| Crystal | Symmetry | System | Functional | Remark | Result |
|---|---|---|---|---|---|
| Al2CS | I-42d | (102) surface | r2SCAN | - | surface energy 1.66 J/m2 |
| gadolinium tungsten oxide Gd2W3O12 | Ia-3d, #230 | - | r2SCAN | - | volume 19.8 Å³/atom |
| Ca-Pt-Sn compound CaPtSn | F-43m, #216 | - | r2SCAN, for the best-conducting or the mean polarisation | above a zero of ε1 at 2.20 eV that is too damped to count | energy of the lowest plasmon for the best-conducting or the mean polarisation 6.23 eV |
| ordered Cs0.5K0.5InSb4 | Pmn2_1, #31 | - | Boltzmann equation in r2SCAN+rVV10 | - | share of the lattice thermal conductivity that is tunnelling between modes at 300 K by the Boltzmann equation in r2SCAN 7.00 %; ratio of the best direction's lattice thermal conductivity to the worst's at 300 K by the Boltzmann equation in r2SCAN 4.52; lattice thermal conductivity in its worst direction at 300 K by the Boltzmann equation in r2SCAN 0.52 W/(m K); mean width of the phonons, as a share of their frequency, at 300 K by the Boltzmann equation in r2SCAN 1.60 %; mean lattice thermal conductivity at 300 K by the Boltzmann equation in r2SCAN 1.15 W/(m K) |
| ordered Cs0.5Na0.5SnSb | R3m, #160 | - | derived from AMSET without the carriers' screening of phonons (r2SCAN's bands fitted to HSE06's, with spin-orbit coupling), and from the phonons' Boltzmann equation (r2SCAN+rVV10) | - | peak figure of merit with electrons at 600 K for the lattice scaled from 300 K 1.93 |
| B6Cu4InSe6 | R-3, #148 | - | r2SCANh | - | energy of formation -0.23 eV/atom |
| As3GaMgSi | C222_1, #20 | - | r2SCAN+rVV10 | - | energy of formation -0.40 eV/atom |
| Ge2La2S4Sr3 | R-3m, #166 | - | r2SCAN+rVV10, for the best-conducting or the mean polarisation | above a zero of ε1 at 0.64 eV that is too damped to count | energy of the lowest plasmon for the best-conducting or the mean polarisation 11.79 eV |
| Th2N2S | P-3m1 | (01-11) surface | r2SCAN | - | surface energy 0.89 J/m2 |
| yttrium magnesium aluminum carbide YMg5Al9C10 | P1, #1 | - | r2SCANh | - | net moment 0.00 μB/atom |
| yttrium scandium selenide YSc2Se3 | P-3m1, #164 | - | r2SCAN | - | logarithmic mean energy of the phonons that couple in r2SCAN 9.7 meV; London penetration depth without defects in r2SCAN 52 nm; coherence length without defects in r2SCAN 42 nm; spread of the superconducting gap over the Fermi surface in r2SCAN 58 %; product of λ and the phonons' mean square energy in r2SCAN 185 meV² |
| ordered Mg0.125Zn0.875O | F-43m, #216 | - | r2SCAN | - | bulk modulus 146 GPa |
| LuGaAl | P-6m2 | no spin | r2SCAN | - | energy of formation -0.58 eV/atom |
| molybdenum rhenium oxide MoReO6 | Fm-3m, #225 | - | r2SCAN+U, with independent particles | - | film's extinction coefficient k at 248 nm 2.19; film's refractive index n at 248 nm 1.03 |
| osmium titanium silicide Os2TiSi | Fm-3m, #225 | - | r2SCAN | - | energy of formation -0.70 eV/atom |
| F6GeZn | Fm-3m, #225 | - | HSE06 | or more | least vertical distance from the electrons' band to the next, near its edge, in HSE06 3 eV; least vertical distance from the electrons' band to the next, near its edge, in HSE06, up to 5 eV 5.00 eV |